GGA-PBEsol run on ScMnFeB2 (space group I-4m2) finished: mean density of states in a window of roughly ±0.4 eV centred on EF = 0.638 states/eV per atom, spin polarization near the Fermi level = 26.97 %, modulus of rigidity (Hill average) = 72.61 GPa, modulus of elasticity (Hill average) = 195.9 GPa, elastic constant C11 = 270.9 GPa, elastic constant C12 = 264.3 GPa
HSE run on monoclinic BiSbSeTe₂ (space group Cm), tin substitutional on bismuth (SnBi) (next to 3 Se and 3 Te), sublattice concentration 1/6 (remark: doubtful: a missing or small moment may come from starting with too little spin, or none) finished: net magnetic moment of the simulation cell (spin only) = 0.000 μ_B, highest spin magnetic moment among all atomic sites = 0.000 μ_B